DFT (r2SCAN) gives the (312) surface plane of cubic tantalum aluminum antimonide (Ta$_6$AlSb) (space group Pm$\bar{3}$, No. 200) a specific surface energy of 2.21 J/m2. DFT (r2SCAN) gives the (101) surface plane of orthorhombic V$_6$Mo$_5$Al intermetallic (space group Immm, No. 71) a specific surface energy of 2.92 J/m2. DFT (r2SCAN) predicts that the (10-1) surface of H-LaBO3 (space group P21/m) has a specific surface energy of 0.78 J/m2. DFT (r2SCAN) gives the (110) surface of spinel CdAl2O4 (space group Fd-3m) a specific surface energy of 1.62 J/m2. DFT-PBEsol gives the (1$\bar{1}$0) surface plane of triclinic Fe$_7$Al$_{12}$ intermetallic (space group P$\bar{1}$, No. 2) a specific surface energy of 2.09 J/m2. r²SCAN+rVV10 gives the (11$\bar{1}$) surface plane of monoclinic silver bismuth telluride (Ag$_3$BiTe$_4$) (space group C2/m, No. 12) a specific surface energy of 0.48 J/m2. DFT (r2SCAN) gives the (001) surface plane of monoclinic rubidium lithium cadmium sulfide (RbLiCd$_3$S$_4$) (space group Cm, No. 8) (different surface termination) a specific surface energy of 0.53 J/m2. DFT (r2SCAN) gives the (010) surface plane of monoclinic yttrium carbide (Y$_3$C$_2$) (space group C2/m, No. 12) a specific surface energy of 1.14 J/m2.